We ran r2SCAN+SOC on neutral antisite aluminum on the titanium sublattice in Zr2TiAl3 (P63/mmc, no. 194) (supercell size: 36 atoms) and found that its density of electronic states g(E) within roughly 0.4 eV on either side of the Fermi level is 0.727 states/eV per atom. When CuAl5 (P-3m1) is calculated with PBEsol, the density of electronic states g(E) within roughly 0.4 eV on either side of the Fermi level is 0.398 states/eV per atom. When B2 nickel monoaluminide is calculated with WC, the density of electronic states g(E) within roughly 0.4 eV on either side of the Fermi level is 0.440 states/eV per atom. We ran LDA on copper replacing cobalt (site 3 of 3) in FeCo3B4 (Pm, no. 6) (Cu doping level: 16.7%) and found that its density of electronic states g(E) within roughly 0.4 eV on either side of the Fermi level is 0.496 states/eV per atom, its spin polarization P close to the Fermi level is -9.36 %, its total magnetization of the cell is 0.564 μ_B and its maximum local spin moment is 0.344 μ_B. When Pd9CuSn2 (P4/mmm, no. 123) is calculated with r²SCAN, the density of electronic states g(E) within roughly 0.4 eV on either side of the Fermi level is 0.738 states/eV per atom. We ran LDA on Y4BS3 (Cmmm, no. 65) and found that its density of electronic states g(E) within roughly 0.4 eV on either side of the Fermi level is 0.306 states/eV per atom. When Sr3Mg2Au4Ga2 (P-3m1) is calculated with r²SCAN, the density of electronic states g(E) within roughly 0.4 eV on either side of the Fermi level is 0.487 states/eV per atom. We ran HSE06 on gold replacing platinum (site 1 of 4) in CoPt4Ni3Si8 (Pm, no. 6) (substituted fraction x = 1/8) and found that its density of electronic states g(E) within roughly 0.4 eV on either side of the Fermi level is 0.188 states/eV per atom. When neutral antisite tellurium on the scandium sublattice (5-fold site) in Sc8P3Te3S (R-3m, no. 166) (supercell size: 30 atoms) is calculated with PBEsol, the density of electronic states g(E) within roughly 0.4 eV on either side of the Fermi level is 0.441 states/eV per atom. We ran HSE03 on a neutral scandium vacancy defect (site 1 of 2) in Sc3TiN4 (Cmmm, no. 65) (supercell size: 32 atoms) and found that its density of electronic states g(E) within roughly 0.4 eV on either side of the Fermi level is 0.096 states/eV per atom. We ran HSE06+D3(BJ) on a neutral Se vacancy (site 1 of 3) in HfZrSe3Te (P-3m1) (36-atom cell) and found that its density of electronic states g(E) within roughly 0.4 eV on either side of the Fermi level is 0.276 states/eV per atom. When Ca2RuRh3Si4 (P-4m2, no. 115) is calculated with SCAN, the density of electronic states g(E) within roughly 0.4 eV on either side of the Fermi level is 0.363 states/eV per atom. We ran PBEsol on tantalum replacing titanium (site 2 of 2) in Ti3VC3 (Cmcm, no. 63) (substituted fraction x = 1/12) and found that its density of electronic states g(E) within roughly 0.4 eV on either side of the Fermi level is 0.444 states/eV per atom. We ran TASK on platinum replacing aluminum in alpha-titanium aluminum carbide 312 (substituted fraction x = 1/8) and found that its density of electronic states g(E) within roughly 0.4 eV on either side of the Fermi level is 0.325 states/eV per atom. We ran HSE06 on SrIr2GaSn (P4/nmm, no. 129) and found that its density of electronic states g(E) within roughly 0.4 eV on either side of the Fermi level is 0.339 states/eV per atom. When HfAs (Cmcm, no. 63) is calculated with PBEsol, the density of electronic states g(E) within roughly 0.4 eV on either side of the Fermi level is 0.467 states/eV per atom.